Computed values

With PBE+D3(BJ), we obtain for TiSnS4 (space group P-3m1, no. 164) a calculated smallest direct gap of 0.529 eV.